Simulation summary

At the r2SCAN meta-GGA level, TaHfMo2P4 [Amm2] (fixed TaNbMo2P4 cell) shows a resistivity at 300 K of 28 μΩ cm.
At the DFT (PBEsol) level, Ba4SiGeS4Se4 [Pm] (uniaxial [010] strain of +1.5%, laterally clamped) shows a calculated band gap of 2.0 eV.